Simulation summary

1. S substituting for one Si atom in the top layer of Si/Ti-terminated Ti5Si3(0001): RPBE on rescaled rev-vdW-DF2 geometries (remark: the same calculation in rev-vdW-DF2 missed its lab check on pure metals; reference state: not fully relaxed) segregation energy (from the like site 5.1 Å deep, negative if this site is favored) -1.54 eV